First-principles data

At the MACE-MPA-0 (machine-learned potential) level, monoclinic In4NSb2As (space group Cm, monoclinic) shows a shear modulus (Hill average) of 18.99 GPa, a Young's modulus (Hill average) of 50.78 GPa, a highest zone-centre vibration of the computed cell of 439.9 cm⁻¹, a Poisson's ratio (Hill average) of 0.337, a Vickers hardness (empirical estimate) of 2.867 GPa and a longitudinal speed of sound in a polycrystal of 3.648 km/s.